Calculated properties

When the splitting of surface-bound TaF into adsorbed tantalum and fluorine atoms on Al-terminated Al3Ta(110) is calculated with r2SCAN+rVV10//rev-vdW-DF2 (remark: this method puts whole depositions too far uphill), the ΔE_rxn (species adsorbed separately) is 0.88 eV.
When the reaction Ru(Me-amd)(CO)* → Ru(Me-amd)* + CO* on Ru(0001) (Me-amd: N,N'-dimethylacetamidinate) is calculated with rev-vdW-DF2 (remark: this method puts whole depositions too far uphill), the ΔE_rxn (species adsorbed separately) is 0.28 eV.